Simulation summary

Task: estimate the HSE result for CuInSeS in Cc, no. 9.
Answer: average volume per atom 23.1 Å³/atom

Q: What does PET-OMAD-S (machine-learned potential) give for Ba4Pt4Ga6SnPb in P1, no. 1?
A: The E_form is -0.69 eV per atom.